Computed values

| formula | case | method | remark | result | measured |
|---|---|---|---|---|---|
| Pbcn W2C(101) on F-43m ScPdSb(110) | - | r²SCAN+rVV10 | - | shortest distance across 2.23 Å; interface dipole 0.409 eV | - |
| Fd-3m Ge(110)/F-43m GaAs(110) junction | - | r²SCAN+rVV10 with HSE06 band edges | - | valence offset (film less substrate) 0.589 eV; conduction offset (film less substrate) -0.0463 eV | the interface of GaAs with Ge: valence band offset = 0.54 eV (in size, (001) face, Ge grown on GaAs(001)), conduction band offset = 0.15 eV (in size, 298 K, current-voltage) |
| Ni(001) on top of TiO2(101) (anatase type) | - | r²SCAN+rVV10 | - | spacing 1.52 Å | - |
| I-4 Zr3Te(110)/F-43m BAs(110) interface | - | r²SCAN+rVV10 | this method failed a lab check: work of separation | work of separation 3.61 J/m² | - |
| F-43m ZnTe(110)/Immm CsS(101) interface, fit 2 | - | r²SCAN+rVV10 | - | work of separation 0.144 J/m²; shortest distance across 3.85 Å; interface dipole 0.870 eV | - |
| P-3m1 Ag2F(01-11)/P42/mnm SnO2(100) interface | - | r²SCAN+rVV10 | this method failed a lab check: work of separation | work of separation 1.06 J/m² | - |
| P63/mmc Zn(0001)/Pmc21 AlGaN2(110) [wurtzite (10-10)] interface, fit 3 | - | r²SCAN+rVV10 | this method failed a lab check: work of separation | work of separation 1.39 J/m² | - |
| B2 YRh | (221) face | r²SCAN | - | surface energy 1.52 J/m2 | - |
| Fm-3m Co2FeAl(111)/C2/c Y2SiO5(10-1) interface | - | r²SCAN+rVV10 | this method failed a lab check: work of separation | work of separation 1.48 J/m² | - |
| F-43m ZnS(110) on P4mm PbTiO3(100) | - | r²SCAN+rVV10 | - | work of separation 0.736 J/m²; shortest distance across 2.04 Å; interface dipole 1.13 eV | - |
| P42/mnm SnO2(100)/P42/nmc HfO2(001) interface | - | r²SCAN+rVV10 | - | work of separation 1.98 J/m²; shortest distance across 1.99 Å; interface dipole 0.470 eV | - |
| Fm-3m KBr(100) on P4/nmm LaOBr(001) | - | r²SCAN+rVV10 with HSE06 band edges | - | valence offset (film less substrate) 1.19 eV; conduction offset (film less substrate) 1.68 eV | - |
| Fm-3m MgO(100)/Pnma LaYO3(001) junction, fit 2 | - | r²SCAN+rVV10 with HSE06 band edges | - | valence offset (film less substrate) 0.0599 eV; conduction offset (film less substrate) 0.397 eV | - |
| F-43m GaSb(110) on P63/mmc BN(0001) | - | r²SCAN+rVV10 with HSE06 band edges | - | valence offset (film less substrate) 2.19 eV; conduction offset (film less substrate) -2.72 eV | - |
| Ba/Si(111) interface | - | r²SCAN with HSE06 band edges | - | electron barrier 0.375 eV; hole barrier 0.744 eV | - |
| I-42d AgAlTe2(101)/F-43m CdTe(100) junction, fit 2 | - | r²SCAN+rVV10 with HSE06 band edges | - | valence offset (film less substrate) 0.169 eV; conduction offset (film less substrate) 0.840 eV | - |
| P42/mnm ZnF2(110)/Fd-3m Si(110) interface | - | r²SCAN+rVV10 | - | work of separation 1.43 J/m²; shortest distance across 1.71 Å; interface dipole 0.434 eV | - |
| Fm-3m Ca(100)/I4/mmm HfH2(101) interface | - | r²SCAN+rVV10 | - | work of separation 1.19 J/m²; shortest distance across 2.31 Å; contact potential -0.946 eV | - |
| Pm-3m SrTiO3(110)/R-3m AgScO2(01-12) junction | - | r²SCAN+rVV10 with HSE06 band edges | - | valence offset (film less substrate) -1.00 eV; conduction offset (film less substrate) -1.19 eV | - |
| P63/mmc Sr(0001) on R-3m NaRhO2(10-14) | - | r²SCAN+rVV10 | - | shortest distance across 2.33 Å; interface dipole -1.11 eV | - |
| Fm-3m LaS(100)/P63/mmc AuSn(10-11) interface | - | r²SCAN+rVV10 | - | shortest distance across 2.55 Å | - |
| P-6m2 TaN(10-10)/F-43m AlAs(110) interface | - | r²SCAN+rVV10 | this method failed a lab check: work of separation | work of separation 0.910 J/m² | - |
| P42/mnm RuO2(100) on I41/amd MoB(001), fit 2 | - | r²SCAN+rVV10 | - | work of separation 3.03 J/m²; shortest distance across 1.39 Å; contact potential 1.10 eV | - |
| I41/a CaZnF4(001)/Fd-3m Si(100) junction | - | r²SCAN+rVV10 with HSE06 band edges | - | valence offset (film less substrate) -5.72 eV; conduction offset (film less substrate) 0.990 eV | - |